Task: estimate the r2SCAN result for Cs2Mg2AsSb [P4mm, #99] (remark: doubtful).
Answer: average lattice thermal conductivity at room temperature 1.802 W/(m K), lattice thermal conductivity perpendicular to the c axis at room temperature 2.398 W/(m K), c-axis lattice thermal conductivity at room temperature 0.610 W/(m K) and mean phonon thermal conductivity κ_ph at room temperature, excluding phonon-isotope scattering 1.820 W/(m K)

Q: What does WC give for V4AgCuC2 [P-6m2, #187]?
A: The formation enthalpy is -0.26 eV per atom.

Task: estimate the SCAN+rVV10 result for TiRuGe [P63/mmc, #194].
Answer: calculated bandgap energy 0.00 eV

Task: estimate the PET-MAD-S 1.6 (machine-learned potential) result for ZnGaSbTe [R3m, #160] (remark: without LO-TO splitting).
Answer: highest optical phonon frequency at Γ 218 cm⁻¹

Q: What does r²SCAN+rVV10 give for ScAgZnAl [F-43m, #216] (+2% (001) biaxial strain) (remark: doubtful: the average over energy may be far from the value at the Fermi level itself, and can even change the other way)?
A: The electronic DOS in a window of about ±0.2 eV centered on the Fermi energy is 0.294 states/eV per atom.

Task: estimate the vdW-DF3-opt1 result for H5NCl2 [Imm2, #44].
Answer: lowest optical phonon frequency at Γ (imaginary shown as negative) 91.53 cm⁻¹

Q: What does PBE0-1/3 give for GaAl3Sb3As [Pmm2, #25] (+1.5% (100) biaxial strain) (remark: without LO-TO splitting)?
A: The highest optical phonon frequency at Γ is 350 cm⁻¹.

Q: What does r²SCAN+rVV10 give for Y2O2IBr [C2/m, #12]?
A: The formation enthalpy is -3.24 eV per atom.